DFT results

bare Mo(110) vs. a-TiO2 (4.1 OH/nm²), initial uptake of MoCl5 after the inhibitor pyridine (100 Pa; a full layer wherever it stays), precursor pressure of 10 Pa by transition-state theory on rev-vdW-DF2//r2SCAN+rVV10 (no better than guessing on published processes) (remark: this method missed its lab check on sticking probabilities; first steps on ideal surfaces, not a film's selectivity; one patch of a glass that a learned potential made; the limits are for a further step that takes 1 s or no time; this approach missed its lab check on selectivity; uptake on Mo(110) may be too high) => lower limit of log10 of the uptake rate on Mo(110) over that on TiO2 (400 °C) -6.6, lower limit of log10 of the uptake rate on Mo(110) over that on TiO2 (550 °C) -8.5, upper limit of log10 of the uptake rate on Mo(110) over that on TiO2 (400 °C) 1.2, upper limit of log10 of the uptake rate on Mo(110) over that on TiO2 (550 °C) 1.9